{"formula": "the gas-phase dissociative electron attachment e⁻ + NbO2 → NbO + O⁻", "xc": "r²SCAN-D4//ωB97X-D3(BJ)", "remark": "not checked against measurements", "thermochemical threshold energy at 0 K [eV]": 5.15}
{"formula": "metal-insulator-metal stack of amorphous HfO2 and amorphous SiO2 with TiN(001) electrodes (oxygen excess of 1.7 nm⁻²)", "case": "Ti atom (bonded to 6 N at 2.09 to 2.13 Å; 4.2 Å into the electrode from the electrode's outer plane against the amorphous SiO2) in a stack", "xc": "PBEsol ΔSCF on r²SCAN geometries", "remark": "atoms' shifts narrowly missed their lab check; one small model of the interface", "core-level Ti 2p3/2 binding energy (from the Fermi level, calibrated to one measured line) [eV]": 455.57, "core-level Ti 2p binding-energy shift (relative to the mean line inside the electrode) [eV]": 0.00, "initial-state part of the Ti 2p shift (relative to the mean line inside the electrode) [eV]": 0.00, "final-state (screening) part of the Ti 2p shift (relative to the mean line inside the electrode) [eV]": 0.00}
{"formula": "bare W(110) surface", "case": "reaction Hf(NMe2)4 → Hf(NMe2)3* + NMe2* (Hf(NMe2)4 = tetrakis(dimethylamido)hafnium) at a full inhibitor layer of 1-hexyne (bound by BuCCH → C6H9* + ½ H2; 5.4 per nm²), less one molecule per cell,, simulation cell cross-section 1.48 nm²", "xc": "rev-vdW-DF2//r²SCAN+rVV10", "remark": "not checked against measurements; from a constrained structure, not a true saddle", "transition-state energy (relative to the separated reactants) [eV]": 4.27, "activation barrier (from the adsorbed state) [eV]": 4.75, "shift of the transition-state energy by the inhibitor (inhibited less uninhibited surface, each at its best site) [eV]": 7.27}
{"formula": "a-InGaZnO (In:Ga:Zn = 1:1:4)", "case": "O atom (bonded to 4 Zn; 3.64 Å from the defect) at an O vacancy holding one H (charge +1; as H on metal; the missing O was bonded to 1 Ga and 2 Zn; nearest metals Zn at 1.9 Å, Ga at 1.9 Å, Zn at 2.3 Å, Zn at 3.5 Å and In at 3.6 Å)", "xc": "r2SCAN", "remark": "not checked against measurements; a learned potential made the glass; without the cell's charged background, about 0.2 eV higher per unit of positive charge; with the core hole its sign may differ", "initial-state O 1s binding-energy shift (relative to its element's mean in the defect-free film) [eV]": -0.40, "initial-state O 1s binding-energy shift (relative to the same atom without the defect) [eV]": 0.19}
{"formula": "SiMe4 adsorbed on hydroxylated bixbyite Y2O3(111), with 3.1 bridging OH per nm²", "case": "molecular adsorption, coverage 0.52 nm⁻²", "xc": "RPBE-D3//r²SCAN+rVV10", "remark": "not checked against measurements", "adsorption energy (negative if bound) [eV]": -0.63}
{"formula": "one O atom on free-standing pristine monolayer h-BN", "xc": "RPBE-D3(0) on r²SCAN+rVV10 geometries", "remark": "r2SCAN+rVV10 missed the one such barrier measured; bonds of the sheet break open; partly strain, at r2SCAN+rVV10's lattice constant", "energy relative to the free atom (at the transition state for passing through) [eV]": 1.99, "energy relative to ½ O2 (at the transition state for passing through) [eV]": 4.87}
{"formula": "a-InGaZnO (In:Ga:Zn = 1:1:2)", "case": "In atom (bonded to 5 O and 1 H; to 5 O without the defect; 1.91 Å from the defect) at interstitial H (charge -1; as H on metal; nearest metals Zn at 1.7 Å, In at 1.9 Å, Zn at 3.2 Å, Ga at 3.3 Å and Ga at 3.3 Å)", "xc": "LAK on r²SCAN geometries", "remark": "such values missed their lab check, which had only other elements; a learned potential made the glass; usually not the lowest form at this charge", "quadrupole coupling C_Q of ¹¹⁵In [MHz]": 157}
{"formula": "the fourth transition state in the aqueous cleavage of the Si-O bond of SiF3-OGe(OH)3 (a cluster model of SiGe's oxide) by water (helped by H3PO4)", "case": "3 further explicit waters, etchant at 1 mol/L, associative path; at this point: H transfer", "xc": "B3LYP-D4/C-PCM", "Si-O distance (bond to the leaving group) [Å]": 1.659, "magnitude of the imaginary frequency [cm-1]": 609}
{"formula": "amorphous indium-gallium oxide (1:1 In:Ga)", "case": "In atom (with a share of the trapped electrons; neighbours O at 2.07, 2.17, 2.26 and 2.37 Å; nearest metal Ga at 2.65 Å; 1.45 Å from the defect) at an O vacancy (charge 0; the missing O was bonded to 1 In and 3 Ga; nearest metals In at 1.5 Å, Ga at 1.6 Å, Ga at 2.7 Å, Ga at 2.7 Å and Ga at 3.1 Å)", "xc": "LAK ΔSCF on r²SCAN geometries", "remark": "not checked against measurements; a learned potential made the glass; includes a lasting rearrangement of the glass", "core-level In 3d binding-energy shift (relative to its element's mean in the defect-free film) [eV]": -0.43}
{"formula": "CsHgBr3", "sg": "Pm-3m", "case": "r2SCAN structure", "xc": "HSE06 + Boltzmann transport with a constant relaxation time", "remark": "the same calculation in r2SCAN missed its lab check on Hall coefficients for a constant mean free path; without dispersion, so weakly bound layers or chains may lie too far apart; its Fermi surface is small, so slight doping could change this greatly; the mean Hall coefficient's sign depends on the scattering that is assumed", "ordinary weak-field Hall coefficient at 295 K (negative if electron-like) [×10⁻¹⁰ m³/C]": -503}
{"formula": "CHNH2* → CHNH* + H* on Ru(10-11)", "xc": "non-spin-polarized r²SCAN+rVV10//rev-vdW-DF2", "remark": "the same calculation in rev-vdW-DF2 missed its lab check; these minima needn't be the lowest", "forward barrier from the local minimum just before the transition state [eV]": 0.448, "reverse barrier from the local minimum just after the transition state [eV]": 1.457}
{"formula": "gaseous SiBr(NMe2)", "case": "name: bromo(dimethylamido)silicon", "xc": "ωB97M-V//ωB97X-D3(BJ)", "Si 3s share of the orbital emptied by vertical ionization [%]": 32, "Si 3p share of the orbital emptied by vertical ionization [%]": 30, "Br 4p share of the orbital emptied by vertical ionization [%]": 27, "root-mean-square radius of the orbital emptied by vertical ionization [Å]": 1.9}